BaZrN<sub>2</sub>(001) with a LaCuOS(001) overlayer | r²SCAN+rVV10 | work of separation 2.18 J m-2 | shortest distance across the interface 1.92 Å | interfacial dipole 2.57 eV
AgCuS(110) with an InGaP<sub>2</sub>(001) [zincblende (100)] overlayer, fit 2 | r²SCAN+rVV10 | work of separation 1.26 J m-2 | shortest distance across the interface 2.32 Å | interfacial dipole -0.0629 eV
Mg(0001) with a LaS(100) overlayer | r²SCAN+rVV10 | work of separation 0.876 J m-2 | shortest distance across the interface 2.94 Å | contact potential difference (CPD) -1.81 eV
Au<sub>2</sub>O<sub>3</sub>(010) with a BaSiN<sub>2</sub>(010) overlayer | r²SCAN+rVV10 | work of separation 1.60 J m-2 | shortest distance across the interface 2.60 Å | interfacial dipole -5.02 eV
Ca<sub>3</sub>GeO(110) with a rhombohedral MoS<sub>2</sub>(0001) overlayer | r²SCAN+rVV10 | work of separation 0.850 J m-2 | shortest distance across the interface 2.48 Å | interfacial dipole 2.44 eV
CuGaTe<sub>2</sub>(110) with a rhombohedral GeTe(11-20) overlayer | r²SCAN+rVV10 | work of separation 0.695 J m-2 | shortest distance across the interface 2.64 Å | interfacial dipole -0.0118 eV
Ta<sub>2</sub>Si(101) with a CuAl(001) overlayer | r²SCAN+rVV10 | work of separation 3.67 J m-2 | shortest distance across the interface 2.24 Å | contact potential difference (CPD) 0.410 eV
CaI<sub>2</sub>(0001) with a HfW<sub>2</sub>(100) overlayer | r²SCAN+rVV10 (remark: this method failed a lab check: work of separation) | work of separation 0.616 J m-2
I-4 InPS4(100) on Pm-3m BaSnO3(100) | r²SCAN+rVV10 | work of separation 0.272 J m-2 | shortest distance across the interface 2.79 Å | interfacial dipole -0.518 eV
RbPrSe<sub>2</sub>(10-14) with a HfC(100) overlayer | r²SCAN+rVV10 (remark: this method failed a lab check: work of separation) | work of separation 0.715 J m-2
P4/mmm MnIr(112) on Pnma Sb2S3(101), fit 2 | r²SCAN+rVV10 (remark: this method failed a lab check: work of separation) | work of separation 2.34 J m-2
CaPtO<sub>3</sub>(110) with a KI(100) overlayer | r²SCAN+rVV10 | work of separation 0.637 J m-2 | shortest distance across the interface 2.61 Å | interfacial dipole -0.362 eV
cubic TaN(100) with a Pd(100) overlayer | r²SCAN+rVV10 | work of separation 3.61 J m-2 | shortest distance across the interface 2.34 Å | contact potential difference (CPD) 2.13 eV
P42/mnm TaO2(110) on P63mc CdS(11-20), fit 2 | r²SCAN+rVV10 (remark: this method failed a lab check: work of separation) | work of separation 0.731 J m-2
SnO<sub>2</sub>(100) with a LaOF(100) overlayer | r²SCAN+rVV10 | work of separation 0.798 J m-2 | shortest distance across the interface 2.04 Å | interfacial dipole -2.98 eV
PtS<sub>2</sub>(0001) with a NdCd(111) overlayer | r²SCAN+rVV10 (remark: this method failed a lab check: work of separation) | work of separation 1.69 J m-2
I4/mmm Ca4P2O(001) on P63/mmc MoS2(0001) | r²SCAN+rVV10 | work of separation 0.554 J m-2 | shortest distance across the interface 2.86 Å | interfacial dipole -1.14 eV
SrZn<sub>2</sub>As<sub>2</sub>(0001) with a Nb<sub>3</sub>Sn(111) overlayer | r²SCAN+rVV10 (remark: this method failed a lab check: work of separation) | work of separation 2.71 J m-2
Ca<sub>3</sub>BiN(110) with a Si<sub>2</sub>CN<sub>4</sub>(100) overlayer | r²SCAN+rVV10 | work of separation 1.90 J m-2 | shortest distance across the interface 1.70 Å | interfacial dipole 2.81 eV
In<sub>4</sub>Te<sub>3</sub>(010) with a RuAl(110) overlayer, fit 2 | r²SCAN+rVV10 (remark: this method failed a lab check: work of separation) | work of separation 1.56 J m-2
Cmc21 Sr2Nb2O7(010) on Fd-3m Si(100) | r²SCAN+rVV10 | work of separation 0.975 J m-2 | shortest distance across the interface 1.67 Å | interfacial dipole -1.35 eV
trigonal La<sub>2</sub>O<sub>3</sub>(0001) with a WC(10-10) overlayer | r²SCAN+rVV10 (remark: this method failed a lab check: work of separation) | work of separation 1.38 J m-2
CuNbO<sub>3</sub>(110) with an Au(100) overlayer | r²SCAN+rVV10 (remark: this method failed a lab check: work of separation) | work of separation 0.976 J m-2
Cmm2 V2MoO8(010) on P63/mmc MoS2(0001) | r²SCAN+rVV10 | work of separation 0.273 J m-2 | shortest distance across the interface 2.94 Å | interfacial dipole 1.15 eV